r2SCAN-D4//rev-vdW-DF2 run on solid Ti(C6H10NO2)2(OtBu)2 (C6H10NO2 has SMILES CC([O-])=CC(=O)N(C)C), C2/c phase, molecular solid, 2 formula units in each primitive cell (remark: the same calculation in rev-vdW-DF2 missed its lab check on differences between like compounds; melting and decomposition are ignored; this method overstates metal-organics' vapor pressures, on average over tenfold) finished: log₁₀[p_vap(25 °C)/Pa] = -3.2, log₁₀[p_vap(100 °C)/Pa] = 1.5, log₁₀[p_vap(150 °C)/Pa] = 3.7, log₁₀[p_vap(200 °C)/Pa] = 5.5, sublimation temperature T_sub at a vapour pressure of 1 mmHg = 385 K
RPBE//rev-vdW-DF2 run on MoI4 on C2H5/Mo(110) at a precoverage of 3.6 C2H5/nm², supercell area of 1.12 nm² (remark: the same calculation in rev-vdW-DF2 missed its lab check on clean surfaces; an adsorbed state may be short-lived; it may split as it lands) finished: surface binding energy of the adsorbate, Eb (negative if bound) = -2.29 eV
HISS run on H_i near the interface between amorphous Al2O3 and β-Ga2O3(-201), 0.2 Å into the β-Ga2O3 from interface 1, bonded to 1 O at charge +1, bonded to 3 Al at charge -1 (remark: one site in one model; its depth differs with its charge; the same calculation in HSE06 missed its lab check) finished: effective correlation energy U (negative for negative-U behavior), charge state 0 = -3.62 eV
optB88-vdW//rev-vdW-DF2 run on reaction HI* → H* + I* on Si-terminated MnP-type RhSi(011) (axes b < a < c) precovered with 8.8 I per nm², supercell area of 1.58 nm² (remark: the same calculation in rev-vdW-DF2 missed its lab check on clean surfaces' barriers; the barrier may be too high, as the path starts above the reactants' lowest state; the barrier may be too low, as DFT didn't follow the whole path) finished: ETS − EIS, with the adsorbed reactant as initial state = 1.08 eV, transition-state energy referenced to the vapor-phase reactant = 0.70 eV
DD-r2SCAN run on α-quartz O2Si, Mg–Mg defect pair (Mg_Si–Mg_Si), ground-state configuration in each charge state (remark: the supercell may bias an open shell's anisotropy; depends on the cell's size; not checked against measurements) finished: gradient of formation energy against tensile biaxial strain, (001) plane, charge -1, p-type limit (EF at VBM) = -160 meV/%, dE_f/dε for uniaxial stress ∥ [100] (ε > 0 in tension, q = -1, EF = E_VBM, min. over orientations) = -85 meV/%, upper limit over orientations of the formation energy vs. tensile strain slope, uniaxial stress along [100], charge -1, Fermi energy at the valence band edge = -56 meV/%
LAK on r2SCAN geometries run on indium gallium oxide (amorphous, 1 In per 5 Ga), Ga atom (bonded to 4 O; 2.98 Å from the defect) at interstitial H (charge -1; as a hydroxyl; nearest metals Ga at 2.4 Å, Ga at 2.5 Å, In at 2.6 Å, Ga at 3.0 Å and Ga at 3.1 Å) (remark: such values missed their lab check; a learned potential made the glass; metals trap two of the electrons, and in HSE06 such forms are almost never as stable as charge +1) finished: C_Q(⁷¹Ga) = -12.5 MHz
r2SCAN run on LiNbO3-type LiO3Ta, Nb incorporated on the Ta sublattice (Nb_Ta) finished: number of singly occupied orbitals in the +3 charge state = 1, number of singly occupied orbitals in the 0 charge state = 0.0, number of singly occupied orbitals in the -1 charge state = 1, m_loc(Nb), q = +3, PAW-sphere projection = -0.02 Bohr magnetons, m_loc(Nb), q = -1, PAW-sphere projection = 0.49 Bohr magnetons
r2SCAN on HSE06 geometries run on polar orthorhombic HfO2 (Pca2_1), C–C defect pair (C_O–C_O), charge +1, spin 1/2, on the O site with 4 Hf at a mean 2.18 Å and the O site with 4 Hf at a mean 2.18 Å, about C1 symmetry, nucleus: O with 4 Hf at 2.12 to 2.26 Å, 2.82 Å from the atom with the most spin (remark: the electron may be partly the host's own; in a test radical the isotropic part was over 25% off the all-electron value) finished: isotropic ¹⁷O HFCC = -7.61 MHz, ¹⁷O dipolar hyperfine coupling T (A∥ = a_iso + 2T) = -2.38 MHz
HSE06 ΔSCF on r2SCAN+rVV10 geometries run on a-Al2O3 functionalized with OH at 7.2 groups/nm², surface O atom (bonded to Al, and to W of the adsorbate; 0.5 Å below the adsorbate-free surface's top heavy atom) beside the adsorbed product of the step O-H* + WF6 → O-WF5* + HF, surface concentration Γ = 0.90 nm⁻² (remark: its lab check passed, but had no case like this; one small patch, and a learned potential made the glass; the surface is metastable, as it has a lower form; the product may have lower forms) finished: O 1s binding energy (referenced to the vacuum level of the adsorbate-free surface, calibrated to one measured line) = 537.16 eV, O 1s chemical shift referenced to the substrate's own O 1s line = 1.17 eV
r2SCAN+rVV10 run on bare RuAl(110), C atom (bonded to H, 2 C and Pt, and to Al of the surface) of intact adsorbed Pt(MeCp)Me3, coverage 1.00 per nm² (remark: partly dissociated, with a bond stretched by over 18%; at best metastable, as a reacted form is lower) finished: interatomic distance between bonded C and H atoms = 1.11 angstrom, smallest bonded C–C distance = 1.52 angstrom, longest C–C bond length = 1.54 angstrom, interatomic distance between bonded C and Pt atoms = 2.28 angstrom, adsorbate–substrate bond distance d(C–Al) = 2.30 angstrom, perpendicular height above the outermost heavy atom of the adsorbate-free substrate = 2.4 angstrom
ωB97M-V/SMD//B3LYP-D4 with no outer waters run on aqueous [TiCl3(OH)(H2O)2]⁻, octahedral, doublet finished: minimum Ti–Cl Wiberg bond order = 0.49, largest WBI among the Ti–Cl bonds = 0.57, Wiberg index for the titanium–hydroxide bond = 0.94, lowest Wiberg index between titanium and an aqua ligand = 0.24, highest Wiberg bond index (WBI) between Ti and a coordinated water molecule = 0.28
r2SCAN run on H_i defect in amorphous In-Si-Zn oxide, cation ratio In:Si:Zn = 3:1:2, averaged over samples, EF at the CBM, relative to ½H2 (remark: a learned potential made the glass; not checked against measurements) finished: formation energy at the most stable site in charge state +1 = -1.17 eV, formation energy at the energetically preferred site for net charge -1, taking only the hydride form for the -1 state = 0.64 eV
B3LYP-D4/C-PCM run on the first transition state in the aqueous cleavage of the Si-Si bond of SiF-Si at a corner of a ten-atom cage cut from silicon and capped with H, as on a (111) face (a cluster model of silicon) by water (helped by NH3), 3 further explicit waters, etchant at 1 mol/L, associative path; at this point: Si-O forms and H transfer finished: interatomic distance r(Si-Si) for the bond to the departing group = 2.464 angstrom, imaginary-mode frequency νi (magnitude) = 374 cm-1, length of the forming Si–O bond = 1.964 angstrom, entering group–reaction centre–leaving group angle = 168 degrees
r2SCAN run on indium gallium oxide (amorphous, 1 In per 2 Ga), O atom (bonded to 2 In and 1 Ga; 3.10 Å from the defect) at an O vacancy with one H 3.4 Å away (charge +1; as H on metal; the missing O was bonded to 1 In and 3 Ga; the metals nearest to the vacant site are Ga at 1.8 Å, Ga at 2.0 Å, Ga at 2.2 Å, In at 2.7 Å and Ga at 3.3 Å) (remark: not checked against measurements; a learned potential made the glass; without the cell's charged background, about 0.2 eV higher per unit of positive charge; with the core hole its sign may differ) finished: ΔEB(O 1s, initial state) with respect to the pristine-film O average = -0.02 eV, change in the atom's initial-state O 1s binding energy on introducing the defect = -0.01 eV
HSE06 run on bixbyite In2O3 (Ia-3), N–Zn defect pair (N_O–Zn_In), charge +3, spin 1/2, on the In site with 6 O at a mean 2.19 Å, about C1 symmetry, nucleus: N with 2 O at 1.33 Å and 1 Zn at 1.93 Å, part of the defect and with the most spin finished: site-projected net spin of p character (PAW sphere) = 0.430 electrons
r2SCAN+rVV10 run on InGaZnO4 (amorphous, surface OH: 6.9 nm⁻²), band of the symmetric C-H stretch of CH3 bonded to Sn (2 modes per cell) at the reacting site after the step O-SnMe3* + H2O → O-SnMe2(OH)* + CH4 (earlier: SnMe4 binds at O-H and loses Me as CH4), 1.2 nm² surface cell (remark: such values missed their lab check in r2SCAN+rVV10; one small patch, and a learned potential made the glass; the product may have lower forms) finished: lowest harmonic frequency in the band = 3022 cm-1, harmonic frequency ω of the band's highest-frequency mode = 3036 cm-1
r2SCAN ΔSCF on r2SCAN+rVV10 geometries run on hydroxylated m-ZrO2(-111) at a bridging OH coverage of 4.5 nm⁻², C atom (in C11H19O2; bonded to 3 H and C; one of 6 alike) of reacted 2,2,6,6-tetramethyl-3,5-heptanedione (enol) (split into C11H19O2 (on Zr) and H (on O)), surface concentration Γ = 0.56 nm⁻² (remark: its lab check passed, but had no case like this; other products may be lower) finished: C 1s binding energy (referenced to the vacuum level of the adsorbate-free surface, calibrated to one measured line) = 289.53 eV
PBEsol on HSE06 geometries run on wurtzite AlN (P6_3mc), Fe incorporated on the Al sublattice (Fe_Al), charge 0, spin 5/2, about C3v symmetry, nucleus: Al with 4 N at 1.89 to 1.90 Å, 4.97 Å from the atom with the most spin finished: e²qQ/h of ²⁷Al = 1.75 MHz, net unpaired spin inside the atomic Voronoi polyhedron = 0.002 electrons
r2SCAN run on H_i point defect near the interface of a-La2O3 on a-HfO2, d = 6.3 Å from interface 2 into a-La2O3, bonding: 1 O (q = +1), 4 La (q = -1) (remark: one site in one model; shallow levels aren't counted; its depth differs with its charge) finished: lowest-formation-energy charge state with the Fermi level at the valence band edge of amorphous La2O3 = 1 e, stable charge q with the Fermi energy at the amorphous La2O3 conduction-band edge = -1 e
LAK on r2SCAN geometries run on amorphous InGaZnO_x (In/Ga/Zn molar ratio 1/3/2), O atom (bonded to 1 In and 2 Ga; 2.91 Å from the defect) at an O vacancy with one H 3.9 Å away (charge -1; as H on metal; the missing O was bonded to 1 Ga and 3 Zn; the metals nearest to the vacant site are Ga at 1.6 Å, Zn at 1.6 Å, Ga at 2.0 Å, Ga at 3.2 Å and Ga at 3.3 Å) (remark: such values missed their lab check; a learned potential made the glass; it may ionize in a larger cell; metals trap two of the electrons, and in HSE06 such forms are almost never as stable as charge +1; the sign means little, as η is near 1) finished: ¹⁷O C_Q = 4.22 MHz
optB88-vdW//rev-vdW-DF2 run on reaction Al(dmap)Cl* → Al(dmap)* + Cl* on Al-terminated Ni2Al3(10-11), dmap: 1-dimethylamino-2-propoxide (remark: the same calculation in rev-vdW-DF2 missed its lab check; an earlier saddle may be higher) finished: ETS − EIS, with the adsorbed reactant as initial state = 0.44 eV
r2SCAN on HSE06 geometries run on wurtzite GaN (P63mc), Cd on Ga's site next to In on Ga's site, charge 0, spin 1/2, about Cs symmetry finished: net spin magnetization summed over all Cd sites = 0.04 electrons, net spin magnetization summed over all Ga sites = -0.03 electrons, net spin magnetization summed over all In sites = 0.00 electrons, net spin magnetization summed over all N sites = 0.99 electrons
rev-vdW-DF2 run on reaction Co(CH2CHCH2)(CO)3(g) + 1/2 CH3OH(g) → Co(s) + 3/2 CH2CCH2(g) + 3/2 CO2(g) + 1/2 HCHO(g) (remark: this method missed its lab check, putting depositions too far uphill) finished: electronic contribution to the reaction energy = 1.57 eV, reaction free energy at 200 °C with each gas at 1 bar = 0.14 eV, reaction free energy at 300 °C with each gas at 1 bar = -0.12 eV, reaction free energy at 400 °C with each gas at 1 bar = -0.37 eV
HSE06 run on luzonite AlAs4Ga3, Ta interstitial (Ta_i), alloy with ordered site occupancies finished: minimum Ta–Ga interatomic distance in charge state +2 = 2.67 angstrom, minimum Ta–Ga interatomic distance in charge state +1 = 2.60 angstrom, minimum Ta–Ga interatomic distance in charge state 0 = 2.59 angstrom